Simulation summary

At the r2SCAN shifted to the HSE06 gap level, BaBe<sub>2</sub>CdH<sub>8</sub> (P-3m1, trigonal) shows a photon energy at which the direct absorption coefficient reaches 1 μm⁻¹ of 4.75 eV, a theoretical optical absorption onset relative to E<sub>g</sub> of 0.17 eV, a photon energy at which the direct absorption coefficient reaches 10 μm⁻¹ of 5.26 eV, an α at 589 nm (direct transitions only) of 0.00 per μm and an ideal PCE at 0.5 μm absorber thickness (direct transitions only) of 0.0 %.

At the r2SCAN+rVV10 level, La<sub>5</sub>InTe<sub>4</sub> (I4/m, tetragonal) shows a bulk modulus K of 56 GPa.